First-principles data

Calculations on ordered In₀.₅Ga₀.₅AlO₃ (Cm) with mBJ yield a calculated electronic band gap of 4.59 eV.